Calculated properties

beta-Ga₂O₃, Znᵢ center, charge +2 by HSE06 (partly with r2SCAN force constants) + T-matrix (remark: not checked against measurements; the defect's scattering is probably a little low; a charged defect's resonance can depend on the cell's size) -> f_res,min from the phonon scattering phase shifts, sharp or broad resonance 2.4 THz
c-Si, Alᵢ center, charge +2, 1 unpaired electron by r2SCAN + T-matrix (remark: not checked against measurements; leaves out scattering by the defect's spin or reorientation) -> f_res,min from the phonon scattering phase shifts, sharp or broad resonance 7.0 THz
rhombohedral ZnInGaO₄ (R3m), W_In center, ordered model, charge +3 by HSE06 (partly with r2SCAN force constants) + T-matrix (remark: not checked against measurements; the defect's scattering is probably a little low; a charged defect's resonance can depend on the cell's size; the change in the bonds probably reaches beyond the atoms calculated; the real, disordered material conducts heat much less well) -> f_res,min from the phonon scattering phase shifts, sharp or broad resonance 1.5 THz
zinc-blende Ge₀.₅Si₀.₅ (F-43m), S_Ge center, ordered model, neutral by PBEsol (partly with r2SCAN force constants) + T-matrix (remark: not checked against measurements; rough, as its electronic state depends on the k-points; the real, disordered material conducts heat much less well; the force constants are rough) -> f_res,min from the phonon scattering phase shifts, sharp or broad resonance 1.8 THz
4H-SiC, Ca_C center, 4H polytype, hexagonal (h) C site, charge +3, 1 unpaired electron, Ca relaxed off the site by PBEsol (partly with r2SCAN force constants) + T-matrix (remark: not checked against measurements; the defect's scattering is probably a little low; a charged defect's resonance can depend on the cell's size; leaves out scattering by the defect's spin or reorientation; rough, as its electronic state depends on the k-points) -> f_res,min from the phonon scattering phase shifts, sharp or broad resonance 3.1 THz
α-Al2O3 (R-3c), Sn on Al's site, charge +1 by r2SCAN + T-matrix (remark: not checked against measurements; the defect's scattering is probably a little low; a charged defect's resonance can depend on the cell's size) -> f_res,min from the phonon scattering phase shifts, sharp or broad resonance 4.9 THz
C (Fd-3m), Na on C's site, neutral, 3 unpaired electrons by r2SCAN + T-matrix (remark: not checked against measurements; leaves out scattering by the defect's spin or reorientation; rough, as a distortion around the defect is nearly unstable) -> f_res,min from the phonon scattering phase shifts, sharp or broad resonance 3.0 THz
w-AlN, Cl_N center, neutral, Cl relaxed off the site by PBEsol (partly with r2SCAN force constants) + T-matrix (remark: not checked against measurements; the change in the bonds probably reaches beyond the atoms calculated) -> f_res,min from the phonon scattering phase shifts, sharp or broad resonance 3.1 THz
β-Si3N4 (P63/m), Sb on Si's site, charge -1, Sb relaxed off the site, like an interstitial beside a vacancy by PBEsol (partly with r2SCAN force constants) + T-matrix (remark: not checked against measurements; the defect's scattering is probably a little low; a charged defect's resonance can depend on the cell's size; this method makes the pure crystal's conductivity far too high) -> f_res,min from the phonon scattering phase shifts, sharp or broad resonance 3.1 THz